Computed values

BaGa2O4 [I41/a] by EV93 -> hole mass (harmonic mean over directions) 1.086 m_e
hexagonal KLiS [P6_3/mmc] by DFT (PBEsol) -> volume 22 Å³ per atom
hexagonal HfAl2 [P6/mmm] by TM -> density of states within about 0.2 eV of the Fermi level 0.422 states/eV per atom, mean Fermi velocity 6.340 10⁵ m/s
Li3TaO4 [C2/m], -1% biaxial strain in the (001) plane by DFT (PBEsol) -> longest distance from Ta to its first shell of neighbours 2.018 Å, strain normal to the (001) plane 0.498 %
SrVNO2 [Ima2] by DFT (r2SCAN) -> formation energy -2.4 eV per atom
tetragonal CsKH2I4 [I422] by MGGAC -> theoretical band gap 4.6 eV
tetragonal ordered Sn0.375Ge0.625 [P-4m2], biaxial ε∥ = -0.75%, (110) plane by PET-MAD-S 1.6 (machine-learned potential) -> lowest optical phonon at the zone centre (negative if imaginary) 45.53 cm⁻¹
rhombohedral Ni5AuSn6 [R-3], at 8 GPa by DFT (LDA) -> volume 16 Å³ per atom
tetragonal Fe6GaGe [P4/mmm] by hybrid DFT (HSE06) (remark: doubtful: it relaxed to a cell whose proportions differ from the given one's by over 8%) -> volume 13 Å³ per atom
Ni9In2Sb [P-3m1] by PET-OMat-S (machine-learned potential) -> formation energy -0.1 eV per atom
monoclinic Sr6Ag3AlSn2 [C2] by MACE-MPA-0 (machine-learned potential) -> bulk modulus 23 GPa
monoclinic Cu2MgSiO4 [C2/m] by r²SCAN+D3(BJ) -> static dielectric constant 9
rhombohedral SrIr2Zn [R-3m] by DFT (r2SCAN) -> resistivity at 300 K 66 μΩ cm
YTiNbIr2 [I-4m2] by DFT (r2SCAN) -> formation energy -0.8 eV per atom
cubic CaBr2 [Fm-3m] by DFT (PBEsol) -> shear modulus (Hill average) 10.65 GPa, Young's modulus (Hill average) 29.07 GPa, elastic constant C11 81.90 GPa, elastic constant C12 12.98 GPa, elastic constant C44 3.47 GPa
L10 VIr [P4/mmm], [110], [001] shear strain component = +5.4% by hybrid DFT (HSE06) -> density of states within about 0.2 eV of the Fermi level 0.767 states/eV per atom, mean Fermi velocity 5.846 10⁵ m/s, energy relative to the unstrained cell 20.49 meV/atom, shear stress 9.088 GPa
orthorhombic TaP [Pnma] by DFT (r2SCAN) -> volume 16 Å³ per atom
Cd5S4Se [R3m], at 8 GPa by B3LYP -> lowest optical phonon at the zone centre (negative if imaginary) 21.35 cm⁻¹
tetragonal CdGa2S4 [P-42m] by DFT (PBEsol) -> elastic constant C33 63.02 GPa, elastic constant C44 26.63 GPa, Poisson's ratio (Hill average) 0.292, longitudinal speed of sound in a polycrystal 4.403 km/s, transverse speed of sound in a polycrystal 2.385 km/s, elastic Debye temperature 282.1 K [lab value: CdGa2S4 (phase not stated): Debye temperature 373 K (80 K, calorimetric, effective value from heat capacity at the stated temperature)]
33R-SiC [R3m], -1.5% biaxial strain in the (0001) plane by DFT (PBEsol) -> lowest optical phonon at the zone centre (negative if imaginary) 81.66 cm⁻¹, mean electronic relative permittivity 7.131, long-wavelength refractive index (mean over directions) 2.670, birefringence (extraordinary less ordinary index) 0.074 [lab value: unstrained SiC (phase not stated): electronic permittivity 6.7 (table mostly at 300 K), refractive index 2.68 (average), size of the birefringence 0.043 (single crystal, at 589 nm)]
hexagonal ScAgO2 [P6_3/mmc], at 4 GPa by DFT (r2SCAN) -> change in volume -2.824 %
AuCuAl2Se4 [I-4], +1.12% shear strain between [100] and [001] by mTASK -> theoretical band gap 1.8 eV
cubic CrPdNi4 [F-43m] by AM05 (remark: not the ground state; doubtful: it includes the strain energy of another functional's geometry) -> formation energy 0.1 eV per atom
rhombohedral In5N4P [R3m] by DFT (r2SCAN) -> density of states within about 0.2 eV of the Fermi level 0.064 states/eV per atom
hexagonal ScAlCO [P6_3mc] by DFT (r2SCAN) (remark: without LO-TO splitting) -> highest zone-center phonon frequency 833 cm⁻¹
AlCu [P6/mmm], +2.4% uniaxial strain along [1-100] by r²SCAN+D4 -> density of states within about 0.2 eV of the Fermi level 0.281 states/eV per atom, uniaxial stress, positive in tension 3.353 GPa
orthorhombic WMoIrCu [Pmmm] by PBEsol+SOC -> density of states within about 0.2 eV of the Fermi level 0.887 states/eV per atom
chalcopyrite-type ZnSiP2 by MACE-MPA-0+D3(BJ) (machine-learned potential) -> volume 19 Å³ per atom
trigonal SnGe4Si [P3m1] by DFT (PBEsol) -> lowest optical phonon at the zone centre (negative if imaginary) 45.30 cm⁻¹, mean lattice thermal conductivity at 300 K 22.61 W/(m K), lattice thermal conductivity across the c axis at 300 K 24.86 W/(m K), lattice thermal conductivity along the c axis at 300 K 18.12 W/(m K), mean lattice thermal conductivity at 300 K with a single isotope of each element 24.96 W/(m K)
monoclinic Ba2CdB2O6 [C2/m], ε_[010] = +3%, uniaxial by N12 -> mean electronic relative permittivity 3.436, long-wavelength refractive index (mean over directions) 1.853
monoclinic AsBi5 [Cm] by HSE06+D3(BJ) -> formation energy 0.1 eV per atom
hexagonal IrPdGe [P-62m] by r²SCAN+SOC -> volume 15 Å³ per atom